DFT results

Hf10N13 (#12) by r²SCAN → total magnetic moment per atom 0.00 μ_B/atom
ClHgI (#59) by rev-vdW-DF2 → total magnetic moment per atom 0.00 μ_B/atom
Li2CN2 (I4/mmm) by r²SCAN → total magnetic moment per atom 0.00 μ_B/atom
TaP2 (C2/m) by r²SCAN → total magnetic moment per atom 0.00 μ_B/atom
BiI4La3O4 (#25) by r²SCAN → total magnetic moment per atom 0.00 μ_B/atom
CaTiB2O6 (C2/c) by r²SCAN → total magnetic moment per atom 0.00 μ_B/atom
In2NiY (#63) by r²SCAN → total magnetic moment per atom 0.00 μ_B/atom
spinel CdSc2Se4 by HSE06+D3 → total magnetic moment per atom 0.00 μ_B/atom